single Hf atom adsorbed on monolayer MoSe2 by r2SCAN+rVV10 (remark: this method missed its lab check on metal adatoms; functionals disagree on its spin; one such structure, met by chance) => E_ads relative to the isolated atom, incorporated or surface-restructured configuration -4.563 eV
a single Nb adatom at a close-packed step of Ag(100) by r2SCAN+rVV10 (remark: this method missed its lab check on metal adatoms; one such structure, met by chance) => E_ads relative to the isolated atom, incorporated or surface-restructured configuration -3.858 eV
single Mo adatom at an A step (with a square microfacet) of fcc Co(111) by RPBE (remark: the same calculation in r2SCAN+rVV10 missed its lab check on metal adatoms; functionals disagree on its spin; one such structure, met by chance) => E_ads relative to the isolated atom, incorporated or surface-restructured configuration -4.303 eV
a single Pd adatom on bare InAs(110) by r2SCAN+rVV10 (remark: this method missed its lab check on metal adatoms; one such structure, met by chance) => E_ads relative to the isolated atom, incorporated or surface-restructured configuration -3.977 eV
single W adatom at a triangular-microfacet step edge (B step) on the (0001) face of Ru by PBEsol (remark: the same calculation in r2SCAN+rVV10 missed its lab check on metal adatoms; one such structure, met by chance) => E_ads relative to the isolated atom, incorporated or surface-restructured configuration -8.469 eV
individual hydrogen adatom on the surface of monolayer 1T-PtSe2 by r2SCAN+rVV10 (remark: not checked against measurements; one such structure, met by chance) => E_ads relative to the isolated atom, incorporated or surface-restructured configuration -1.347 eV
single Nb adatom at a triangular-microfacet step edge (B step) on the (111) face of Au by r2SCAN+rVV10 (remark: this method missed its lab check on metal adatoms; probably depends on the cell's size; one such structure, met by chance) => E_ads relative to the isolated atom, incorporated or surface-restructured configuration -5.821 eV
W monomer at a close-packed step on Al(100) by r2SCAN+rVV10 (remark: this method missed its lab check on metal adatoms; probably depends on the cell's size; one such structure, met by chance) => E_ads relative to the isolated atom, incorporated or surface-restructured configuration -6.874 eV
Co monomer at a close-packed step on V(110) by PBEsol (remark: the same calculation in r2SCAN+rVV10 missed its lab check on metal adatoms; functionals disagree on its spin; one such structure, met by chance) => E_ads relative to the isolated atom, incorporated or surface-restructured configuration -6.359 eV
single Ru adatom at a triangular-microfacet step edge (B step) on the (0001) face of Mg by r2SCAN+rVV10 (remark: this method missed its lab check on metal adatoms; functionals disagree on its spin; one such structure, met by chance) => E_ads relative to the isolated atom, incorporated or surface-restructured configuration -5.744 eV